Relaxed structures from a DFT study of these cases:
- an O vacancy with added 2 H near the interface of GeO2 on Ge(001)
- an O vacancy near the interface of GeO2 on Ge(001)

They can include metastable forms and reference structures, such as a clean host or a free molecule. Learned potentials proposed many of the starting structures, and made any amorphous part.

A periodic cell (Ge124H8O62, charge +1, net moment 1 μB), relaxed in HSE06:
194
Lattice="11.3532 0 0 0 11.3532 0 0.4811 -0.3806 28.5721" pbc="T T T"
O 4.982 4.848 0.136
H 4.285 9.336 0.072
O 5.782 0.574 0.554
O 8.57 8.228 0.805
O 3.139 2.819 0.855
H 11.15 5.424 1.036
Ge 7.19 1.352 1.318
Ge 2.015 7.432 1.302
Ge 9.752 9.469 1.319
Ge 1.963 1.635 1.471
Ge 4.258 4.023 1.522
Ge 10.174 4.361 1.538
Ge 3.838 9.172 1.509
Ge 7.44 7.108 1.653
Ge 0.171 8.384 2.666
Ge 3.03 11.168 2.744
Ge 8.577 11.173 2.655
Ge 0.154 2.733 2.757
Ge 5.889 2.77 2.831
Ge 2.918 5.623 2.755
Ge 5.717 8.341 2.858
Ge 8.72 5.585 3.028
Ge 10.044 1.245 4.088
Ge 4.472 1.242 4.174
Ge 1.525 4.179 4.195
Ge 7.164 9.841 4.176
Ge 1.494 9.859 4.162
Ge 7.236 4.15 4.31
Ge 4.373 6.894 4.276
Ge 10.194 7.031 4.272
Ge 2.992 2.705 5.534
Ge 8.68 2.668 5.596
Ge 2.933 8.4 5.58
Ge 8.65 8.436 5.572
Ge 11.432 11.234 5.592
Ge 5.786 5.52 5.704
Ge 0.172 5.561 5.686
Ge 5.83 11.233 5.667
Ge 1.538 1.308 6.964
Ge 10.069 4.114 7.027
Ge 7.243 6.997 7.004
Ge 4.371 9.797 7.016
Ge 10.038 9.824 7.046
Ge 7.261 1.289 7.059
Ge 4.367 4.078 7.061
Ge 1.58 6.981 7.072
Ge 0.142 2.703 8.428
Ge 8.635 5.553 8.409
Ge 5.806 8.381 8.429
Ge 11.467 8.384 8.444
Ge 2.941 11.232 8.392
Ge 5.813 2.685 8.457
Ge 2.979 5.533 8.474
Ge 8.645 11.227 8.491
Ge 4.358 1.268 9.838
Ge 7.222 4.149 9.835
Ge 1.555 9.804 9.831
Ge 10.089 1.296 9.876
Ge 1.539 4.109 9.873
Ge 4.414 6.955 9.871
Ge 10.041 6.954 9.854
Ge 7.208 9.789 9.874
Ge 8.654 2.755 11.238
Ge 2.965 2.685 11.282
Ge 5.809 5.525 11.291
Ge 11.463 5.533 11.263
Ge 2.982 8.392 11.253
Ge 8.628 8.366 11.289
Ge 5.734 11.182 11.253
Ge 11.505 11.196 11.263
Ge 7.162 1.323 12.543
Ge 1.544 6.972 12.638
Ge 1.581 1.22 12.701
Ge 4.359 4.126 12.71
Ge 10.059 4.137 12.715
Ge 7.201 6.945 12.716
Ge 10.09 9.784 12.676
Ge 4.354 9.784 12.753
Ge 8.586 -0.073 13.894
Ge 11.503 2.647 14.046
Ge 5.758 2.639 14.064
Ge 2.926 5.569 14.1
Ge 8.653 5.584 14.138
Ge 11.536 8.356 14.113
Ge 5.769 8.345 14.154
Ge 2.93 11.16 14.232
Ge 10.026 1.216 15.368
Ge 7.215 4.053 15.419
Ge 7.295 9.833 15.351
Ge 1.511 4.101 15.468
Ge 4.466 1.166 15.593
Ge 4.245 7.013 15.63
Ge 10.129 6.971 15.566
Ge 1.525 9.716 15.715
Ge 9.156 8.95 16.642
Ge 10.906 10.773 16.732
Ge 8.871 2.849 16.751
Ge 3.145 2.854 16.815
Ge 5.72 5.42 16.758
Ge 11.26 5.259 16.895
Ge 5.984 11.111 16.912
O 9.903 4.183 17.227
Ge 2.928 8.382 17.325
O 4.432 4.133 17.367
H 6.846 0.666 17.791
O 10.989 0.246 18.317
O 8.382 2.223 18.341
H 0.486 5.579 18.255
O 8.418 8.768 18.261
O 2.495 2.507 18.422
H 4.385 4.171 18.381
Ge 4.646 9.776 18.454
H 6.59 6.759 18.609
O 2.068 7.37 18.582
O 3.953 -0.168 19.277
O 10.663 7.54 19.455
O 1.188 9.702 19.594
O 7.101 4.284 19.661
Ge 8.446 3.137 19.819
Ge 0.977 7.987 19.823
Ge 9.248 8.539 19.782
O 5.441 8.882 19.765
O 4.229 4.099 19.869
Ge 11.265 10.865 19.866
O 10.012 3.855 20.037
Ge 6.443 7.458 19.965
Ge 2.797 3.028 20.06
O 9.835 10.037 20.453
O 1.461 3.96 20.632
Ge 5.729 4.553 20.726
O 7.99 7.824 20.74
Ge 4.121 0.295 20.94
O 0.481 0.711 20.96
O 5.669 6.256 21.039
O 3.162 1.739 21.14
O 8.146 2.109 21.188
O 5.779 0.723 21.283
Ge 11.196 3.913 21.315
O 1.27 7.624 21.499
O 3.596 10.326 21.923
Ge 6.664 1.982 22.097
O 5.873 3.551 22.121
O 10.962 5.431 22.083
O 10.901 2.717 22.526
Ge 11.498 1.086 22.638
O 5.72 8.449 22.608
Ge 0.456 6.758 22.801
O 10.338 -0.042 23.22
Ge 4.484 9.557 23.211
O 10.456 7.555 23.61
O 1.543 1.055 23.668
O 7.012 1.634 23.744
O 7.722 6.432 23.72
O 3.517 3.037 23.782
Ge 6.15 7.214 23.8
O 1.749 6.317 23.885
O 4.702 6.201 24.002
O 3.286 8.686 24.127
O 5.13 10.889 24.125
H 4.022 3.708 24.25
O 8.037 10.473 24.475
Ge 6.659 0.171 24.627
Ge 9.257 6.727 24.617
Ge 3.216 6.999 24.575
Ge 2.209 2.323 24.671
Ge 9.645 -0.233 24.824
O 0.978 3.525 24.919
O 10.072 5.257 25.097
O 6.105 8.287 25.186
H 9.634 1.063 25.61
O 10.442 9.807 25.623
Ge 11.243 4.322 26.003
O 8.757 7.615 26.044
O 2.845 1.594 26.116
O 6.529 0.66 26.292
O 3.096 6.745 26.296
O 1.673 10.287 26.427
Ge 7.127 8.01 26.559
O 10.373 3.036 26.815
O 0.509 7.787 26.919
Ge 11.548 9.493 26.905
Ge 2.695 0.167 27.087
O 0.86 5.145 27.207
O 6.406 6.6 27.272
Ge 1.748 6.655 27.438
O 4.242 10.755 27.364
O 6.935 9.45 27.52
Ge 5.971 10.931 27.532
O 8.085 4.323 27.681
Ge 9.343 3.224 28.229
Ge 6.93 5.405 28.441
O 1.835 0.578 28.544
O 10.851 9.918 28.453
O 8.626 1.649 28.563

A periodic cell (Ge124H8O62), relaxed in HSE06:
194
Lattice="11.3532 0 0 0 11.3532 0 0.4811 -0.3806 28.5721" pbc="T T T"
O 4.973 4.874 0.127
H 4.307 9.286 0.07
O 5.953 0.373 0.506
O 3.13 2.85 0.847
O 8.554 8.283 0.805
H 11.12 5.461 1.025
Ge 7.226 1.322 1.293
Ge 2.043 7.429 1.322
Ge 9.758 9.495 1.314
Ge 1.933 1.68 1.448
Ge 4.264 4.044 1.513
Ge 10.154 4.395 1.541
Ge 3.837 9.193 1.505
Ge 7.403 7.146 1.581
Ge 0.176 8.396 2.647
Ge 3.005 11.2 2.709
Ge 8.614 11.202 2.674
Ge 0.151 2.784 2.762
Ge 5.891 2.76 2.784
Ge 2.943 5.641 2.776
Ge 5.715 8.373 2.848
Ge 8.674 5.631 2.989
Ge 4.45 1.275 4.146
Ge 10.054 1.293 4.1
Ge 1.482 9.891 4.143
Ge 1.523 4.222 4.202
Ge 10.162 7.068 4.244
Ge 7.163 9.879 4.166
Ge 7.217 4.171 4.274
Ge 4.383 6.934 4.284
Ge 2.99 2.748 5.531
Ge 5.817 -0.073 5.642
Ge 8.669 2.72 5.585
Ge 2.929 8.448 5.57
Ge 8.644 8.482 5.567
Ge 11.438 11.275 5.591
Ge 0.151 5.615 5.669
Ge 5.789 5.551 5.697
Ge 7.24 1.345 7.041
Ge 1.535 1.359 6.964
Ge 10.053 4.173 7.016
Ge 7.236 7.043 6.998
Ge 4.359 9.857 7.001
Ge 10.026 9.878 7.042
Ge 4.357 4.132 7.06
Ge 1.558 7.04 7.057
Ge 2.939 -0.061 8.393
Ge 11.485 2.767 8.416
Ge 8.631 5.614 8.41
Ge 5.796 8.448 8.411
Ge 11.457 8.446 8.443
Ge 8.627 -0.062 8.477
Ge 5.806 2.746 8.458
Ge 2.96 5.599 8.463
Ge 4.345 1.338 9.841
Ge 7.21 4.22 9.838
Ge 1.541 9.875 9.831
Ge 10.066 1.371 9.859
Ge 1.519 4.18 9.867
Ge 4.388 7.044 9.852
Ge 10.031 7.019 9.858
Ge 7.187 9.861 9.867
Ge 11.485 -0.071 11.245
Ge 8.652 2.833 11.243
Ge 5.723 -0.094 11.26
Ge 2.95 2.766 11.277
Ge 5.786 5.623 11.264
Ge 11.452 5.607 11.274
Ge 8.613 8.444 11.279
Ge 2.962 8.472 11.262
Ge 7.146 1.414 12.544
Ge 1.547 1.311 12.689
Ge 4.331 4.246 12.68
Ge 10.055 4.215 12.736
Ge 1.529 7.048 12.655
Ge 7.177 7.034 12.703
Ge 10.077 9.868 12.658
Ge 4.327 9.877 12.764
Ge 8.585 0.011 13.883
Ge 5.756 2.797 14.014
Ge 11.517 2.742 14.086
Ge 2.904 5.655 14.123
Ge 8.621 5.67 14.129
Ge 11.512 8.452 14.112
Ge 2.888 -0.08 14.228
Ge 5.739 8.424 14.153
Ge 7.258 9.938 15.329
Ge 10.008 1.306 15.373
Ge 7.157 4.197 15.431
Ge 4.357 1.427 15.498
Ge 1.526 4.183 15.543
Ge 4.263 7.059 15.64
Ge 10.081 7.076 15.554
Ge 1.489 9.809 15.727
Ge 5.892 0.022 16.687
Ge 8.825 2.964 16.706
Ge 9.086 9.031 16.67
Ge 5.626 5.443 16.835
Ge 10.849 10.847 16.757
Ge 11.218 5.361 16.88
Ge 3.246 3.099 16.959
O 9.867 4.278 17.218
Ge 2.919 8.439 17.291
O 4.479 4.247 17.461
H 6.747 0.837 17.66
H 6.301 6.062 18.064
H 0.421 5.686 18.249
Ge 4.599 10.032 18.194
O 8.334 2.29 18.269
O 8.35 8.765 18.29
O 10.915 0.279 18.359
O 2.64 2.597 18.544
O 2.058 7.45 18.563
H 6.751 9.336 18.79
O 3.815 -0.13 19.223
O 5.899 9.408 19.266
O 10.618 7.547 19.438
O 1.113 9.718 19.632
Ge 8.479 3.048 19.825
Ge 0.932 7.998 19.81
Ge 9.167 8.478 19.833
O 7.113 4.161 19.902
Ge 11.171 10.858 19.894
O 10.063 3.728 20.034
Ge 2.939 3.061 20.202
O 4.245 4.229 20.379
Ge 6.18 7.389 20.503
O 9.746 10.011 20.458
O 1.5 3.85 20.771
O 7.969 7.755 20.822
Ge 4.158 0.207 20.887
O 0.398 0.688 21
O 8.281 1.811 21.04
Ge 5.828 4.295 21.097
O 5.867 0.442 21.189
O 3.268 1.665 21.195
Ge 11.211 3.824 21.346
O 1.245 7.562 21.47
O 6.138 5.849 21.837
O 3.696 10.149 21.797
Ge 6.865 1.594 22.024
O 10.937 5.363 22.066
O 6.03 3.089 22.308
O 5.683 8.152 22.359
O 10.845 2.677 22.598
Ge 11.418 1.037 22.677
Ge 0.433 6.692 22.773
Ge 4.56 9.346 23.084
O 10.267 -0.106 23.258
Ge 6.147 6.717 23.525
O 7.371 1.154 23.608
O 10.432 7.481 23.581
O 1.485 0.967 23.68
O 3.518 2.953 23.754
O 7.798 6.104 23.809
O 1.699 6.256 23.896
O 4.592 5.935 24.004
O 3.337 8.531 23.999
O 5.263 10.631 24.014
H 3.902 3.744 24.147
Ge 6.774 -0.128 24.605
Ge 2.216 2.234 24.635
Ge 9.283 6.617 24.616
Ge 3.207 6.878 24.551
O 8.127 10.133 24.679
O 6.107 7.988 24.818
O 1.027 3.456 24.944
Ge 9.7 10.924 24.885
O 10.197 5.24 25.174
O 10.691 9.665 25.537
H 9.636 0.82 25.743
O 2.873 1.459 26.046
Ge 11.329 4.262 26.047
O 8.732 7.562 25.993
O 6.497 0.541 26.192
O 3.086 6.777 26.29
Ge 7.029 7.874 26.282
O 1.806 10.089 26.61
O 10.419 2.999 26.852
Ge 11.604 9.386 26.965
Ge 2.686 0.133 27.131
O 6.35 6.483 27.085
O 0.472 7.675 27.121
O 0.993 5.039 27.247
O 6.717 9.277 27.27
Ge 1.803 6.588 27.484
O 4.242 10.839 27.547
Ge 5.976 10.85 27.482
O 8.087 4.304 27.672
Ge 9.353 3.223 28.229
Ge 6.912 5.423 28.35
O 10.797 9.939 28.417
O 1.768 0.675 28.512
O 8.636 1.645 28.539
